Compound  Case  Functional  Remark  Segregation energy relative to a substitutional site in bulk Cu (negative = favorable segregation) [eV]
Zr at the Σ13 (431)[-111] symmetric tilt grain boundary in fcc Cu  substituting on the most compressed Cu site, one solute atom per 0.98 nm²  r²SCAN  this method missed its lab check  0.00